indium gallium aluminum phosphide (In₃Ga₃AlP₇) (R3m) by PBEsol => lowest optical phonon at the zone centre (negative if imaginary) 34.30 cm⁻¹